First-principles data

TaAgCl6 (#148), under biaxial strain of +0.75% in the (0001) plane by HSE06 hybrid DFT -> calculated band gap 3.37 eV
GaAg2BSe4 (#82) by HSE12s -> calculated band gap 2.11 eV